DFT results

Mn at a Σ = 19 (116)[1-10] symmetric tilt GB in body-centred cubic Mo, substituting on the most open Mo site, one solute atom per 0.61 nm² / r²SCAN (remark: this method missed its lab check) / segregation energy ΔE_seg from a bulk Mo substitutional site (negative if bound): -0.33 eV